* RbPuGeSe3 (P21/m): r2SCAN+rVV10 shifted to the HSE06 gap calculated onset energy in excess of the band gap Eg 0.23 eV, direct absorption onset at α = 10 μm⁻¹ 2.27 eV, α at 589 nm (direct transitions only) 5.5 per μm, ideal PCE at 0.5 μm absorber thickness (direct transitions only) 26.4 %
* SrSnSe2 (Pmc21): r2SCAN+rVV10 shifted to the HSE06 gap calculated onset energy in excess of the band gap Eg 0.21 eV, direct absorption onset at α = 10 μm⁻¹ 1.60 eV, α at 589 nm (direct transitions only) 22 per μm, ideal PCE at 0.5 μm absorber thickness (direct transitions only) 18.4 %
* Bi3AsSe3 (P21/m): r2SCAN+rVV10 shifted to the HSE06 gap calculated onset energy in excess of the band gap Eg 0.14 eV, direct absorption onset at α = 10 μm⁻¹ 1.10 eV, α at 589 nm (direct transitions only) 99 per μm, ideal PCE at 0.5 μm absorber thickness (direct transitions only) 20.7 %
* Y3AuS6 (P-1): r2SCAN shifted to the HSE06 gap calculated onset energy in excess of the band gap Eg 0.19 eV, direct absorption onset at α = 10 μm⁻¹ 2.16 eV, α at 589 nm (direct transitions only) 6.9 per μm, ideal PCE at 0.5 μm absorber thickness (direct transitions only) 25.0 %
* LaAuO2 (Immm): r2SCAN shifted to the HSE06 gap calculated onset energy in excess of the band gap Eg 0.87 eV, direct absorption onset at α = 10 μm⁻¹ 3.11 eV, α at 589 nm (direct transitions only) 0.088 per μm, ideal PCE at 0.5 μm absorber thickness (direct transitions only) 5.5 %
* LaGdZn2As2O2 (P4mm): r2SCAN shifted to the HSE06 gap calculated onset energy in excess of the band gap Eg 0.91 eV, direct absorption onset at α = 10 μm⁻¹ 3.06 eV, α at 589 nm (direct transitions only) 0.54 per μm, ideal PCE at 0.5 μm absorber thickness (direct transitions only) 13.5 %
* C7H7MnN7O (Cc): r2SCAN+rVV10 shifted to the HSE06 gap calculated onset energy in excess of the band gap Eg 0.07 eV, direct absorption onset at α = 10 μm⁻¹ 4.32 eV, α at 589 nm (direct transitions only) 0.00 per μm, ideal PCE at 0.5 μm absorber thickness (direct transitions only) 8.0 %
* Tl2InGaSe4 (I-4): r2SCAN shifted to the HSE06 gap with spin–orbit coupling calculated onset energy in excess of the band gap Eg 0.29 eV, direct absorption onset at α = 10 μm⁻¹ 2.62 eV, α at 589 nm (direct transitions only) 0.00 per μm, ideal PCE at 0.5 μm absorber thickness (direct transitions only) 13.7 %
* K2Mo(BO3)2 (P-1): r2SCAN+U shifted to the HSE06 gap calculated onset energy in excess of the band gap Eg 0.19 eV, direct absorption onset at α = 10 μm⁻¹ 3.60 eV, α at 589 nm (direct transitions only) 3.2 per μm, ideal PCE at 0.5 μm absorber thickness (direct transitions only) 13.2 %
* Cu2MgRh4S8 (R-3m): r2SCAN shifted to the HSE06 gap calculated onset energy in excess of the band gap Eg 0.37 eV, direct absorption onset at α = 10 μm⁻¹ 1.70 eV, α at 589 nm (direct transitions only) 25 per μm, ideal PCE at 0.5 μm absorber thickness (direct transitions only) 22.8 %
* MgNb2Ir3Sb3 (Cc): r2SCAN shifted to the HSE06 gap calculated onset energy in excess of the band gap Eg 0.51 eV, direct absorption onset at α = 10 μm⁻¹ 2.17 eV, α at 589 nm (direct transitions only) 6.7 per μm, ideal PCE at 0.5 μm absorber thickness (direct transitions only) 20.6 %
* C12H14BiBr5N2 (P21/c): r2SCAN shifted to the HSE06 gap with spin–orbit coupling calculated onset energy in excess of the band gap Eg 0.00 eV, direct absorption onset at α = 10 μm⁻¹ 2.06 eV, ideal PCE at 0.5 μm absorber thickness (direct transitions only) 20.8 %
* AcMgGeCl (R-3m): r2SCAN+rVV10 shifted to the HSE06 gap calculated onset energy in excess of the band gap Eg 0.22 eV, direct absorption onset at α = 10 μm⁻¹ 2.12 eV, α at 589 nm (direct transitions only) 8.1 per μm, ideal PCE at 0.5 μm absorber thickness (direct transitions only) 24.5 %
* RbKOsCl6 (P312): r2SCAN+rVV10 shifted to the HSE06 gap calculated onset energy in excess of the band gap Eg 0.02 eV, direct absorption onset at α = 10 μm⁻¹ 2.84 eV, α at 589 nm (direct transitions only) 0.00 per μm, ideal PCE at 0.5 μm absorber thickness (direct transitions only) 9.4 %
* UHSe2 (R3m): r2SCAN+rVV10 shifted to the HSE06 gap calculated onset energy in excess of the band gap Eg 0.07 eV, direct absorption onset at α = 10 μm⁻¹ 1.89 eV, α at 589 nm (direct transitions only) 25 per μm, ideal PCE at 0.5 μm absorber thickness (direct transitions only) 24.0 %
* FrRb2Ga9 (I-4m2): r2SCAN shifted to the HSE06 gap calculated onset energy in excess of the band gap Eg 0.27 eV, direct absorption onset at α = 10 μm⁻¹ 0.87 eV, α at 589 nm (direct transitions only) 60 per μm, ideal PCE at 0.5 μm absorber thickness (direct transitions only) 11.5 %